Calculations on the (110) surface of TiNiAg in I4mm (8.9 Å film) with r2SCAN yield a workfunction of 4.5 eV.

With PBEsol, we obtain for Ta$_{4}$SnC$_{2}$As (11$\bar{2}$0) in P$\bar{6}$m2, No. 187 (film thickness 4.9 Å) a workfunction of 3.9 eV.

With PBEsol, we obtain for CoNiAs (110) in F$\bar{4}$3m, No. 216 (film thickness 5.7 Å) a workfunction of 4.7 eV.

With r2SCAN, we obtain for a (010)-oriented slab of MgTiAu$_{4}$ (thickness ≈ 9 Å, indexed as {001} in the underlying tetragonal cell, Ag substituted for the outermost Au) a workfunction of 4.4 eV.

With r²SCAN+rVV10+SOC, we obtain for the (100) surface of Zr2IrPtSi2 in Pmn21 (3.9 Å film) a workfunction of 4.3 eV.

With r²SCAN+D3(BJ)-ATM, we obtain for NbW$_{2}$Mo$_{3}$ (010) in Cmmm, No. 65 (film thickness 14.2 Å) a workfunction of 3.8 eV.

Calculations on AgZn$_{2}$Ga (11$\bar{2}$0) in R3m, No. 160 (film thickness 8.7 Å) with r2SCAN yield a workfunction of 4.1 eV.

Calculations on a two-dimensional structure of VPtS$_{4}$ in C2/m, No. 12 (2 ML) with r²SCAN+D3(BJ) yield a workfunction of 6.2 eV.